Calculations on La substituting for Y in triclinic CoY2S2Te2O14 (P-1) (1 in 4) with r²SCAN yield a total magnetic moment per cell of 6 Bohr magnetons and a maximum site-projected spin moment of 2.644 Bohr magnetons.
With M06-SX, we obtain for vanadium substituting for Ge in monoclinic Cu2GeTe3 (Cm) (1 in 5) a total magnetic moment per cell of 1.97 Bohr magnetons and a maximum site-projected spin moment of 2.283 Bohr magnetons.
With OFR2, we obtain for Y substituting for Sn in cubic SnBaO3 (Pm-3m) (1 in 8) (remark: doubtful) a total magnetic moment per cell of 0.001 Bohr magnetons and a maximum site-projected spin moment of 0.000 Bohr magnetons.
Calculations on Ag substituting for Mg (site 1 of 2) in Mg2CoWO6 (R3) (1 in 8) with r²SCAN yield a total magnetic moment per cell of 13 Bohr magnetons.